compound & symmetry & theory & E$_{f}$ [eV per atom] & measured \\
\hline
tetragonal NaBF$_{4}$ (sodium borofluoride) & I$\bar{4}$ & r²SCAN & -3.13 & NaBF4 (Cmcm): formation enthalpy = -1844.7 kJ/mol (298 K) \\
monoclinic Cr$_{2}$Pu$_{2}$S$_{5}$ & P2$_{1}$/m & r²SCAN & -1.47 & - \\